DFT results

[GGA-PBEsol] gallium germanide Ga2Ge7 (Pmma): calculated energy gap = 0.00 eV
[r²SCAN+rVV10] HfMoO5 (P4/n): calculated direct band gap = 2.34 eV
[r2SCAN meta-GGA] intermetallic ZrNb3Fe8 (P-3m1): net spin moment = 1.41 μ_B/atom
[r2SCAN meta-GGA] Ba2Ga2Se5 (C2/c): calculated direct band gap = 2.49 eV
[r²SCAN+rVV10] magnesium beryllium telluride MgBeTe2 (I-42d): G = 23 GPa, modulus of elasticity in tension = 59 GPa
[r2SCAN meta-GGA] strontium yttrium silicide Sr3Y2Si3 (R-3m): net spin moment = 0.00 μ_B/atom
[r2SCAN meta-GGA] intermetallic SrW2Ni (I4/mmm): mass density = 10.95 g/cm^3, signed distance to the hull of all other phases (positive above) = 320 meV/atom, atomisation energy per atom = 5.30 eV/atom, density of states at the Fermi level = 0.76 per eV per atom
[r2SCAN meta-GGA] scandium iron silicide Sc2Fe3Si3 (P4/nmm): highest magnetic moment on any atom = 2.60 Bohr magnetons, spontaneous magnetization = 0.53 T, unsigned degree of spin polarisation at EF = 13 %, magnetic energy difference ΔE = E_other − EFM (lowest-energy other order) = -5 meV per magnetic atom
[r²SCAN+U] copper vanadium oxide CuVO4 (Imma), non-spin-polarized: volume = 10.9 A^3/atom
[r²SCAN+rVV10] Ti2O3(SO4) (C2/m): heat of formation = -2.49 eV/atom
[r2SCAN meta-GGA] intermetallic TbMo2Fe10 (Immm) (remark: 4f moments left out): net spin moment = 1.78 μ_B/atom [expt.: TbMo2Fe10 (ThMn12 type, I4/mmm): saturation moment per atom 0.377 μB (4.2 K)]
[r2SCAN meta-GGA] intermetallic Hf3Co4Ru2Sn3 (I4/mmm): volume = 15.6 A^3/atom